Calculated properties

Q: What does ωB97X-D3(BJ) give for gaseous Ta(GeH3)Cl4 (name: tetrachloro(germyl)tantalum)?
A: The ∠(Cl–Ta–Ge)_max is 117 degrees.